Calculated properties

the bcc Mo(110) / about 7 Å of melt-quenched MoO2 / bcc W(110) junction (the lowest in energy of 3 small samples, listed from the bottom up, strained by up to 0.3%, close-packed rows parallel) was studied in PBEsol + Landauer transport (remark: the same calculation in r2SCAN missed its lab check on sharp joins of pure metals; a learned potential made the glass; the film has reacted with the leads), where its specific resistance equals 6.87 fΩ m², its 1 − T̄ for electrons incident from the lower Mo (T̄ = mean transmission probability) equals 89.2 %, its average electron reflection coefficient, incident from the top W equals 86.0 % and its Landauer conductance per unit cross-sectional area equals 0.1275 ×10¹⁵ S/m².

the Σ17 (410)[001] symmetric tilt grain boundary in fluorite NiSi2 was studied in r²SCAN + Landauer transport (remark: this method missed its lab check on pure metals' clean boundaries; a lower structure may exist; may not be converged), where its specific resistance equals 3.56 fΩ m², its mean electron reflectance equals 64.9 % and its Landauer conductance per unit cross-sectional area equals 0.1825 ×10¹⁵ S/m².

Within LAK + Landauer transport, the Σ51 (117)[1-10] symmetric tilt grain boundary in CsCl-type IrAl (remark: the same calculation in r2SCAN missed its lab check on pure metals' clean boundaries; may not be converged) is found to have a specific resistance of 7.26 fΩ m², a mean electron reflectance of 67.6 % and a Landauer conductance per unit cross-sectional area of 0.09312 ×10¹⁵ S/m².

the fcc Rh(111)/hcp Ru(0001) (4 atomic layers)/fcc Rh(111) stack (listed from the bottom up, strained by up to 0.4%, close-packed rows parallel, the two leads twinned) was studied in PBEsol + Landauer transport (remark: the same calculation in r2SCAN missed its lab check on sharp joins of pure metals; an idealized interface), where its specific resistance equals 0.477 fΩ m², its mean electron reflectance equals 51.2 % and its Landauer conductance per unit cross-sectional area equals 1.072 ×10¹⁵ S/m².

the fcc Rh(111) / 7 atomic planes of Ta-terminated rock-salt TaN(111) / fcc Cu(111) junction (layers given from bottom to top, coincidence supercell of 12:9:13 surface cells, strain ≤ 1.2%, close-packed directions rotated by 30° then 14° from one crystal to the next) was studied in LAK + Landauer transport (remark: the same calculation in r2SCAN missed its lab check on sharp joins of pure metals; an idealized interface; a layer is distorted or partly rebuilt; a lower structure may exist), where its specific resistance equals 2.55 fΩ m², its 1 − T̄ for electrons incident from the lower Rh (T̄ = mean transmission probability) equals 86.3 %, its average electron reflection coefficient, incident from the top Cu equals 72.2 % and its Landauer conductance per unit cross-sectional area equals 0.3103 ×10¹⁵ S/m².

Within r²SCAN + Landauer transport, the fcc Cu(111) / Al4-terminated Pnma Al3Ni(011) junction (listed from the bottom up, matched at 20:2 surface cells, strained by up to 2.1%, each crystal's close-packed rows turned from the last one's by 7°) (remark: this method missed its lab check on sharp joins of pure metals; an idealized interface) is found to have a specific resistance of 1.26 fΩ m², a 1 − T̄ for electrons incident from the lower Cu (T̄ = mean transmission probability) of 67.2 %, an average reflection probability of electrons arriving from the overlying Al3Ni of 24.9 % and a Landauer conductance per unit cross-sectional area of 0.3653 ×10¹⁵ S/m².

the Σ3 (110)/(114)[1-10] ATGB in CsCl-type NiAl was studied in r²SCAN + Landauer transport (remark: this method missed its lab check on pure metals' clean boundaries), where its specific resistance equals 0.732 fΩ m², its ⟨R⟩ for electrons impinging from the (110) grain equals 43.4 %, its ⟨R⟩ for electrons impinging from the (114) grain equals 41.9 % and its Landauer conductance per unit cross-sectional area equals 0.5823 ×10¹⁵ S/m².

the asymmetric 48.9° grain boundary (1 -4 0)/(-10 -2 7) (Σ51) in CsCl-type OsAl was studied in r²SCAN + Landauer transport (remark: this method missed its lab check on pure metals' clean boundaries; a lower structure may exist), where its specific resistance equals 1.81 fΩ m², its ⟨R⟩ for electrons impinging from the (1 -4 0) grain equals 69.7 %, its ⟨R⟩ for electrons impinging from the (-10 -2 7) grain equals 71.3 % and its Landauer conductance per unit cross-sectional area equals 0.3904 ×10¹⁵ S/m².

Within PBEsol + spin-orbit coupling + Landauer transport, the Σ67 (972)[-111] symmetric tilt grain boundary in fcc Ir (remark: the same calculation in r2SCAN missed its lab check) is found to have a specific resistance of 0.517 fΩ m², a mean electron reflectance of 49.8 % and a Landauer conductance per unit cross-sectional area of 0.9640 ×10¹⁵ S/m².

the Σ3 (111)[1-10] symmetric tilt grain boundary in rock-salt TiN was studied in LAK + Landauer transport (remark: the same calculation in r2SCAN missed its lab check on pure metals' clean boundaries), where its specific resistance equals 0.552 fΩ m², its mean electron reflectance equals 42.2 % and its Landauer conductance per unit cross-sectional area equals 0.7644 ×10¹⁵ S/m².

Within PBEsol + Landauer transport, a junction of two B20-phase CoSi(001) electrodes separated by a layer of O with an areal density of 7.8 atoms nm⁻² (stacking from bottom to top, close-packed rows parallel) (remark: the same calculation in r2SCAN missed its lab check on sharp joins of pure metals; an idealized interface; sensitive to the cell, as the crystal has few channels; its magnetic state is unsure; a lower structure may exist) is found to have a specific resistance of 30.9 fΩ m², a mean electron reflectance of 69.8 % and a Landauer conductance per unit cross-sectional area of 0.02260 ×10¹⁵ S/m².

Within LAK + Landauer transport, the bcc Mo(110) / 11 atomic planes of Ta-terminated rock-salt TaN(111) / bcc Mo(110) junction (listed from the bottom up, matched at 6:5:6 surface cells, strained by up to 0.9%, each crystal's close-packed rows turned from the last one's by 19° then 19°) (remark: the same calculation in r2SCAN missed its lab check on sharp joins of pure metals; an idealized interface) is found to have a specific resistance of 2.82 fΩ m², a mean electron reflectance of 75.8 % and a Landauer conductance per unit cross-sectional area of 0.2689 ×10¹⁵ S/m².